Simulation summary

Within DFT-HSE06, N on O's site near the interface of amorphous HfO2 on amorphous In3GaZn2O8 (0.5 Å into the amorphous HfO2 from interface 1, at a site bonded to 2 Hf + 1 In + 1 Zn) (remark: one site in one model; a metastable level; includes a wider rearrangement of the stack; not converged with the cell's size; this method missed its lab check) is found to have a thermodynamic transition level ε(+4/+3) relative to the valence band maximum of amorphous In3GaZn2O8 of 2.17 eV, an E_CBM(a-In3GaZn2O8) − ε(+4/+3) of 0.09 eV, a thermodynamic transition level ε(+4/+3) relative to the valence band maximum of amorphous HfO2 of 2.59 eV, an E_CBM(a-HfO2) − ε(+4/+3) of 2.96 eV, a thermodynamic transition level ε(+4/+2) relative to the valence band maximum of amorphous In3GaZn2O8 of 1.50 eV and a thermodynamic transition level ε(+3/+2) relative to the valence band maximum of amorphous In3GaZn2O8 of 0.84 eV.

nitrogen on the oxygen site near the interface of a-Al2O3 on a-In3GaZn2O8 (within a-Al2O3, 0.2 Å beyond interface 1, first shell of 3 Al) was studied in TASK (remark: one site in one model; a metastable level in HSE06; the same calculation in HSE06 missed its lab check), where its thermodynamic transition level ε(+1/0) relative to the valence band maximum of amorphous In3GaZn2O8 equals 0.66 eV and its thermodynamic transition level ε(0/-1) relative to the valence band maximum of amorphous In3GaZn2O8 equals 0.40 eV.